Q: What does r2SCAN give for Sn3SiO8 (Immm)?
A: The formation energy is -2.03 eV/atom.

Q: What does PBEsol give for intermetallic CrNi (P4/mmm)?
A: The formation energy is 0.04 eV/atom.

Task: estimate the optB88-vdW result for scandium iron oxide (ScFeO3) (Amm2) (remark: not the ground state; doubtful: it includes the strain energy of another functional's geometry).
Answer: formation energy -2.39 eV/atom

Task: estimate the HSE06 result for scandium manganese silicide (ScMn2Si2) (I4/mmm) (remark: doubtful).
Answer: formation energy -0.43 eV/atom